hexagonal AcAl₃ (space group No. 194) was studied in r2SCAN, where its density equals 5.24 g/cm³, its energy above competing phases equals -16 meV/atom, its cohesive energy equals 3.99 eV/atom and its states at Fermi level equals 0.36 per eV per atom.
Within r²SCAN+rVV10, monoclinic Cu₂MgRe₂Cl₁₂ (space group No. 3) is found to have a density of 4.09 g/cm³, an energy above competing phases of 70 meV/atom and a cohesive energy of 3.50 eV/atom.